| Formula | Symmetry | System | Method | Remark | Highest zone-center phonon [cm⁻¹] |
|---|---|---|---|---|---|
| LiPF$_6$ (lithium hexafluorophosphate) | Fm-3m, #225 | - | HSE06 | without LO-TO splitting | 837 |
| MgRhCuIn | Pmmm, #47 | - | PBEsol | without LO-TO splitting | 295 |
| K$_2$ZrTeO$_6$ | Fm-3m, #225 | - | r²SCAN | without LO-TO splitting | 838 |
| AuAgS$_4$ | P2/c, #13 | - | PET-OMAD-S (machine-learned potential) | without LO-TO splitting | 458 |
| NbPtAl2 | P4/mmm | +1.5% uniaxial strain along [001], other dimensions held | HSE06 | without LO-TO splitting | 335 |
| SrO$_4$Br$_2$ | Ccce, #68 | in the SrO$_4$Cl$_2$ lattice | r2SCAN+D3(BJ) | without LO-TO splitting | 766 |
| Sn$_2$Ge$_2$SSe$_3$ | Pm, #6 | biaxially strained by +3% in the (001) plane | rVV10 | without LO-TO splitting | 239 |
| CdCN$_2$ (cadmium cyanamide) | R-3m, #166 | biaxially strained by +1.5% in the (11-20) plane | r²SCAN | without LO-TO splitting | 2060 |
| LaNi2PO | Cmcm | - | PET-MAD-S 1.6 (machine-learned potential) | without LO-TO splitting | 369 |
| NbV$_3$Ni$_8$ | Immm, #71 | (001) in-plane biaxial strain of +1%, no out-of-plane cell relaxation | r²SCAN | without LO-TO splitting | 280 |
| RbB$_2$NbO$_6$ | R-3, #148 | in the KB$_2$NbO$_6$ lattice | r2SCAN+D3(BJ)-ATM | without LO-TO splitting | 1265 |
| BeCd$_3$S$_2$Te$_2$ | Fmm2, #42 | - | PBEsol | without LO-TO splitting | 493 |